DFT results

Crystal  Space group  Method  Result  measured
BaSrHf2O6 (barium strontium hafnium oxide)  I-42m, tetragonal  r²SCAN  refractive index for light polarized perpendicular to the c axis 2.047; refractive index for polarisation parallel to the c-axis 2.065  -
SrV2F12 (strontium vanadium fluoride)  P-4m2, tetragonal  r²SCAN and r²SCAN+rVV10  refractive index for light polarized perpendicular to the c axis 1.527; refractive index for polarisation parallel to the c-axis 1.514  -
Na2ZnGe2S6  Cc, monoclinic  r²SCAN  refractive index n for polarisation along θ = 82° from z, φ = 180° from x 2.029; refractive index for light polarized along the b axis 2.124; refractive index n for polarisation along θ = 8° from z, φ = 0° from x 2.148  -
BaAg2SiSe2S2  C2, monoclinic  r²SCAN  refractive index n for polarisation along θ = 63° from z, φ = 0° from x 2.368; refractive index n for polarisation along θ = 27° from z, φ = 180° from x 2.514; refractive index for light polarized along the b axis 2.570  -
BiGaS3 (bismuth gallium sulfide)  Ama2, orthorhombic  r²SCAN  na 2.799; refractive index for light polarized along the b axis 2.342; refractive index for polarisation parallel to the c-axis 2.684  -
tellurium(IV) oxide (TeO2)  Pmc2_1, orthorhombic  r²SCAN and r²SCAN+rVV10  na 2.303; refractive index for light polarized along the b axis 2.168; refractive index for polarisation parallel to the c-axis 2.086  TeO2 (phase not stated): refractive index = 2.18 (in the basal plane, n_infinity, electronic long-wavelength limit); TeO2 (tetragonal, P41212): refractive index = 2.4295 (at 589 nm, along c)
Te2SO7  Pmn2_1, orthorhombic  r²SCAN  na 2.061; refractive index for light polarized along the b axis 1.987; refractive index for polarisation parallel to the c-axis 2.027  -
Zn2SnS4 (zinc tin sulfide)  I-42m, tetragonal  r²SCAN  refractive index for light polarized perpendicular to the c axis 2.358; refractive index for polarisation parallel to the c-axis 2.420  -
diindium tritelluride (In2Te3)  I4_1md, tetragonal  r²SCAN and r²SCAN+rVV10  refractive index for light polarized perpendicular to the c axis 2.603; refractive index for polarisation parallel to the c-axis 2.493  -
ordered CdTe0.75S0.25  Pmm2, orthorhombic  r²SCAN  na 2.676; refractive index for light polarized along the b axis 2.681; refractive index for polarisation parallel to the c-axis 2.662  -
Zn2SnSe4 (zinc tin selenide)  I-42m, tetragonal  r²SCAN and r²SCAN+rVV10  refractive index for light polarized perpendicular to the c axis 2.657; refractive index for polarisation parallel to the c-axis 2.697  -
chalcopyrite lithium indium ditelluride  I-42d, tetragonal  r²SCAN  refractive index for light polarized perpendicular to the c axis 2.511; refractive index for polarisation parallel to the c-axis 2.589  -
GaAlTeS  P3m1  r²SCAN and r²SCAN+rVV10  refractive index for light polarized perpendicular to the c axis 2.750; refractive index for polarisation parallel to the c-axis 2.311  -
MoO2F2  Pmc21  r²SCAN and r²SCAN+rVV10  na 1.389; refractive index for light polarized along the b axis 1.681; refractive index for polarisation parallel to the c-axis 1.705  -
Mg2ZnWN4 (magnesium zinc tungsten nitride)  I-42m, tetragonal  r²SCAN  refractive index for light polarized perpendicular to the c axis 2.346; refractive index for polarisation parallel to the c-axis 2.150  -
InAlTe3 (indium aluminum telluride)  Cc, monoclinic  r²SCAN  refractive index n for polarisation along θ = 71° from z, φ = 0° from x 2.807; refractive index for light polarized along the b axis 2.850; refractive index n for polarisation along θ = 19° from z, φ = 180° from x 2.951  -
CaSb2F12  C2, monoclinic  r²SCAN  refractive index n for polarisation along θ = 64° from z, φ = 0° from x 1.440; refractive index for light polarized along the b axis 1.440; refractive index n for polarisation along θ = 26° from z, φ = 180° from x 1.444  -
Y3CuGeS7  P6_3, hexagonal  r²SCAN  refractive index for light polarized perpendicular to the c axis 2.670; refractive index for polarisation parallel to the c-axis 2.631  -
Y2TiMoO8  I-4  r²SCAN  refractive index for light polarized perpendicular to the c axis 2.171; refractive index for polarisation parallel to the c-axis 2.100  -
Al2SiTe  I-42d, tetragonal  r²SCAN and r²SCAN+rVV10  refractive index for light polarized perpendicular to the c axis 3.120; refractive index for polarisation parallel to the c-axis 3.097  -
Cu2GaAlTe4 (copper gallium aluminum telluride)  I-4, tetragonal  r²SCAN  refractive index for light polarized perpendicular to the c axis 3.163; refractive index for polarisation parallel to the c-axis 3.160  -
MgCd2S3 (magnesium cadmium sulfide)  Imm2, orthorhombic  r²SCAN  na 2.194; refractive index for light polarized along the b axis 2.188; refractive index for polarisation parallel to the c-axis 2.185  -
SrHfGe2O7  C2, monoclinic  r²SCAN  refractive index n for polarisation along θ = 28° from z, φ = 180° from x 1.816; refractive index for light polarized along the b axis 1.832; refractive index n for polarisation along θ = 62° from z, φ = 0° from x 1.861  -
Zn3Al2S6  R3  r²SCAN  refractive index for light polarized perpendicular to the c axis 2.211; refractive index for polarisation parallel to the c-axis 2.230  -